We ran r2SCAN+D3(BJ) on a (1 1 1)-oriented surface of PdIn2 (space group Fm-3m) (slab thickness = 18.3 Å) and found that its work function Φ is 4.1 eV.

When a (0 1 0)-oriented surface of YScFe2CGe2 (space group Cm) (slab thickness = 7.7 Å) is calculated with HSE03, the DOS within ~0.2 eV of E_F is 0.380 states/eV per atom, the spin polarization P close to the Fermi level is 23.56 % and the maximum atom-resolved spin moment is 2.226 Bohr magnetons.